r2SCAN predicts that Ta₃Zr₅ in P4/mmm has a ΔHf of 0.19 eV atom⁻¹. r2SCAN predicts that ordered Sn₀.₂₅Ge₀.₁₂₅Si₀.₆₂₅ in P3m1 ((0001) biaxial strain, ε = +1.6%) has a volume per atom of 24.5 Å^3/atom.